Simulation summary

According to DFT-r2SCAN, GaBNP (P3m1) (at 2 GPa) (remark: without LO-TO splitting) has a top zone-centre optical mode of 881 1/cm.
According to DFT-r2SCAN, CsYSeTe (R3m, rhombohedral) (remark: without LO-TO splitting) has a top zone-centre optical mode of 191 1/cm.
At the DFT-PBEsol level, Pb$_5$Se$_4$Te (R-3m, rhombohedral) (-1% biaxial strain in the (0001) plane) (remark: without LO-TO splitting) shows a top zone-centre optical mode of 148 1/cm.
At the MACE-MPA-0 (machine-learned potential) level, AgAl$_7$ (P2/m, monoclinic) (remark: without LO-TO splitting) shows a top zone-centre optical mode of 259 1/cm.
At the rVV10 level, ZrTe2 (R-3m) (+2.4% uniaxial strain along [11-20]) (remark: without LO-TO splitting) shows a top zone-centre optical mode of 197 1/cm.
At the DFT-PBEsol level, Na$_2$TiTeO$_6$ (R3, rhombohedral) (-0.8% biaxial strain in the (0001) plane) (remark: without LO-TO splitting) shows a top zone-centre optical mode of 680 1/cm.
According to DFT-r2SCAN, Na$_2$PbSnCl$_6$ (R3, rhombohedral) (remark: without LO-TO splitting) has a top zone-centre optical mode of 232 1/cm.
According to PET-OMat-S (machine-learned potential), In6AlP7 (R3m) (remark: without LO-TO splitting) has a top zone-centre optical mode of 422 1/cm.
According to SevenNet-0 (machine-learned potential), HfRuRhIn (F-43m, cubic) (remark: without LO-TO splitting) has a top zone-centre optical mode of 166 1/cm.
At the DFT-PBEsol level, CsRb$_5$Au$_2$Br$_4$ (C2/m, monoclinic) (-0.5% biaxial strain in the (001) plane) (remark: without LO-TO splitting) shows a top zone-centre optical mode of 89 1/cm.
According to DFT-PBEsol, CoCu4Sn (F-43m) (remark: not the ground state; without LO-TO splitting) has a top zone-centre optical mode of 374 1/cm.
According to DFT-PBEsol, Cu$_2$Al (P2$_1$/m, monoclinic) (remark: without LO-TO splitting) has a top zone-centre optical mode of 326 1/cm.